DFT results

Formula & Symmetry & Functional & Result \\
\hline
rhombohedral CaSnSe$_2$ & #166 & r²SCAN & electronic permittivity 8.70; lowest optical vibration at Γ 48 cm⁻¹; highest vibration at Γ, with the longitudinal shift 243 cm⁻¹; mean frequency of the polar vibrations 53 cm⁻¹ \\
HgTiO3 & R3c & r²SCAN & electronic permittivity 7.00; lowest optical vibration at Γ 65 cm⁻¹; highest vibration at Γ, with the longitudinal shift 768 cm⁻¹; mean frequency of the polar vibrations 142 cm⁻¹ \\
La2MgGeO6 & R-3 & r²SCAN & electronic permittivity 4.38; lowest optical vibration at Γ 43 cm⁻¹; highest vibration at Γ, with the longitudinal shift 725 cm⁻¹; mean frequency of the polar vibrations 165 cm⁻¹ \\
triclinic Mg$_5$ScAl$_7$Si$_5$N$_{18}$ & #1 & r²SCAN & electronic permittivity 4.29; lowest optical vibration at Γ 125 cm⁻¹; highest vibration at Γ, with the longitudinal shift 1019 cm⁻¹; mean frequency of the polar vibrations 481 cm⁻¹ \\
cobaltite (cobalt arsenide sulfide) & - & r²SCAN & electronic permittivity 18.55; lowest optical vibration at Γ 161 cm⁻¹; highest vibration at Γ, with the longitudinal shift 408 cm⁻¹; mean frequency of the polar vibrations 271 cm⁻¹ \\
Y2O2Se & I4/mmm & r²SCAN & electronic permittivity 5.52; lowest optical vibration at Γ 53 cm⁻¹; highest vibration at Γ, with the longitudinal shift 596 cm⁻¹ \\
rhombohedral ThNbN$_3$ & #161 & r²SCAN & electronic permittivity 10.90; lowest optical vibration at Γ 95 cm⁻¹; highest vibration at Γ, with the longitudinal shift 866 cm⁻¹ \\